## Ge1 N8 Si5 (space group No. 82), +2% biaxial strain in the (110) plane
HSE06@PBE results
calculated smallest valence-to-conduction band gap at the same k-point: 4.796 eV

## YScSi2O7 (space group C2)
PBE+D3(BJ)-ATM results
calculated smallest valence-to-conduction band gap at the same k-point: 4.963 eV